Simulation summary

AM05 run on BaSrTiTe4 (space group P21/m) (remark: doubtful: it includes the strain energy of another functional's geometry) finished: ΔH_f = -1.2 eV atom⁻¹
OFR2 run on W3Cr (space group Fm-3m) finished: ΔH_f = 0.1 eV atom⁻¹
HSE06 hybrid DFT run on W2Nb2Te5Se3 (space group Pm) (remark: doubtful: it includes the strain energy of another functional's geometry) finished: ΔH_f = -0.5 eV atom⁻¹
r2SCAN meta-GGA run on ordered Zn0.5Cd0.5I2 (space group P2221) finished: ΔH_f = -0.9 eV atom⁻¹